Computed values

Within r2SCAN+rVV10, triclinic Ca₂SnS₄ in P1̄ is found to have a bulk modulus of 50 GPa. Within r²SCAN, Cu3Si3B2 in P-1 (no spin) is found to have a formation energy of 0.10 eV/atom. orthorhombic YPdAs in Pnma was studied in r²SCAN, where its magnetic moment equals 0.00 μB/atom. Within r²SCAN, tetragonal TaFe₃ in P4/mmm is found to have a formation energy of 0.00 eV/atom. Within HSE, Tl4SiO4 in I41/a is found to have a calculated least direct gap of 3.12 eV and a calculated band gap with spin-orbit coupling of 2.97 eV. monoclinic CuIn₂GeO₆ in C2/c was studied in r2SCAN+rVV10, where its calculated band gap equals 1.30 eV. tetragonal BaMn₂BiAs in I4mm was studied in HSE, where its calculated band gap equals 0.81 eV. orthorhombic NiCoMnO₅(OH) in Pmn2₁ was studied in r²SCAN, where its volume equals 8.0 Å³/atom. monoclinic Pt₂Ga₂Te₅ in C2/m was studied in r2SCAN+rVV10, where its magnetic moment equals 0.00 μB/atom. trigonal HgNi₃O₄ in P3̄m1 was studied in r2SCANh, where its formation energy equals -1.18 eV/atom. monoclinic TiTa₂O₇ in Cm was studied in r2SCAN+rVV10, where its calculated least direct gap equals 2.98 eV. Within DD-r2SCANH with spin-orbit coupling, Ca2Sb2O7 in Fd-3m is found to have an excess of the least direct gap over the band gap by DD-r2SCANH of 0.00 eV. tetragonal Bi₂ZrO₅ in P4̄ was studied in r2SCAN+rVV10, where its calculated band gap equals 1.99 eV. cubic V₂CrFe₃Si₂ in Pn3̄m was studied in r²SCAN, where its magnetic moment equals 0.09 μB/atom. Ga4O3 in P21/c was studied in r²SCAN, where its formation energy equals -1.49 eV/atom. Within r²SCAN, tetragonal CaNb₁₆O₄₀ in I4/mmm (remark: the magnetic order is undecided) is found to have a largest atomic moment of 0.07 μB, a magnetisation of 0.02 T and a size of the spin polarisation at Fermi level of 34 %. tetragonal AgMn₂AlTe₄ in I4̄2m was studied in HSE, where its calculated band gap equals 2.59 eV. Within r²SCAN, TiVMn4Al2 in P4/mmm is found to have a density of 5.53 g/cm³, an energy above competing phases of 0 meV/atom, a cohesive energy of 4.01 eV/atom and a states at Fermi level of 0.55 per eV per atom. Within r2SCAN+rVV10, triclinic Ga₂C₂ON₄ in P1 is found to have a density of 2.99 g/cm³, an energy above competing phases of 97 meV/atom, a cohesive energy of 5.36 eV/atom and a states at Fermi level of 0.01 per eV per atom. monoclinic LaSc₃O₆ in P2₁/c was studied in r²SCAN, where its magnetic moment equals 0.00 μB/atom. triclinic Rh₄SbTe₃ in P1 was studied in r²SCAN, where its bulk modulus equals 112 GPa. Within r2SCAN+rVV10, hexagonal Sc₂TaS₅ in P6₃/mmc is found to have a volume of 20.8 Å³/atom. Within PET-MAD, harmonic, on a structure that the potential relaxed and DFT didn't, ScGaHfO5 in P2/m is found to have a lowest optical phonon at Γ (negative if imaginary) by a learned potential of 41 cm⁻¹, a highest phonon at Γ without the LO shift by a learned potential of 793 cm⁻¹, a lowest phonon among the waves that double the cell (negative if imaginary) by a learned potential of 21 cm⁻¹, a most imaginary phonon (negative, or 0 if there is none) by a learned potential of 0 cm⁻¹, a top of the phonon spectrum by a learned potential of 804 cm⁻¹ and a mean phonon frequency by a learned potential of 369 cm⁻¹. orthorhombic MnIn₂Te₃Se in Pmm2 was studied in r2SCAN+rVV10, where its shear modulus equals 12 GPa and its Young's modulus equals 33 GPa.